the gas-phase dissociative ionization e⁻ + IrO2I → IrOI⁺ + O + 2 e⁻ | CCSD(T)//ωB97X-D3(BJ) (remark: not checked against measurements; some of this molecule's thresholds have a large triples correction; a ground state's spin is unsure) | Eth (thermochemical, 0 K) 14.64 eV
monoclinic Ga₂O₃, Sb_Ga defect, octahedral Ga site, charge +2, no free-carrier scattering, 1e20 defects/cm³, averaged over directions | PBEsol (partly with r²SCAN force constants) + T-matrix and Boltzmann transport (remark: the same calculation in r2SCAN missed its lab check on dopants that give free carriers) | lattice thermal conductivity at 300 K with defect scattering from the mass difference only 16.2 W m⁻¹ K⁻¹
tetragonal ZrO₂, Ag_Zr defect | DD-RSH-CAM | q_max (stable charge states) 1 e | lower limit of the stable charge states -3 e
non-crystalline InGaZnO₄, O atom (bonded to 1 In and 3 Zn; 3.25 Å from the defect) at interstitial H (charge -1; as H on metal; nearest metals Ga at 1.7 Å, Zn at 1.7 Å, Zn at 2.8 Å, Ga at 3.1 Å and Zn at 3.2 Å) | HSE06 on r²SCAN geometries (remark: such values missed their lab check; a learned potential made the glass; usually not the lowest form at this charge) | oxygen-17 quadrupolar coupling C_Q 2.88 MHz